First-principles data

Compound & Space group & System & Functional & Calculated bandgap energy [eV] & experiment \\
\hline
tetragonal NbO8TaZr2 & P-4m2 & under 2.5 GPa & PBE & 0.00 & - \\
tetragonal HfO4Si & I4_1md & - & LAK & 4.11 & HfO4Si (amorphous): band gap = 6.0 eV \\
I3Sb & - & freestanding sheet, in-plane ε_xx = ε_yy = +0.8% & GLLB-SC & 3.49 & - \\
monoclinic GeN4Si2 & Pm & ε_[010] = +2%, uniaxial & HSE06+D3(BJ) & 5.15 & - \\
orthorhombic CoMnNiPd & Pmm2 & +3% isotropic strain within the (001) plane & PBEsol & 0.00 & - \\
HgZnGa4S8 & C2 & at 3 GPa & HSE06@PBE & 2.75 & - \\
trigonal Al2Ga3N6Sc & P3m1 & - & PBEsol & 2.60 & - \\
SSeW & - & freestanding sheet, +1.5% uniaxial strain along the shortest lattice vector, other dimensions fixed & WC & 1.76 & - \\